First-principles data

| formula | case | functional | remark | log10 γ (γ = reaction probability per collision) at 250 °C |
|---|---|---|---|---|
| dehydrated a-SiO2 (1.4 free OH nm⁻², strained and exposed Si) | reaction MoOCl4 → MoOCl3* + Cl*, 1.45 nm² cell, gas at 10 Pa | transition-state theory on optB88-vdW//r2SCAN+rVV10 | r2SCAN+rVV10 missed its lab check on sticking probabilities; a higher saddle may lie on the way; an upper limit; no saddle was found; one patch of a glass that a learned potential made; the slab has a lower form | 0.0 |